{"compound": "MgCd2Zn3Te6", "space_group": "Cm", "method": "DFT-PBEsol", "hole mass (harmonic mean over directions) [m_e]": 0.206, "shear modulus (Hill average) [GPa]": 17.29, "Young's modulus (Hill average) [GPa]": 45.83, "Poisson's ratio (Hill average)": 0.325, "longitudinal speed of sound in a polycrystal [km/s]": 3.504}
{"compound": "MgAg2SnS4", "space_group": "I-4", "method": "DFT-PBEsol", "hole mass (harmonic mean over directions) [m_e]": 0.362, "shear modulus (Hill average) [GPa]": 15.41, "Young's modulus (Hill average) [GPa]": 42.62, "elastic constant C11 [GPa]": 72.21, "elastic constant C12 [GPa]": 55.12, "elastic constant C13 [GPa]": 54.33}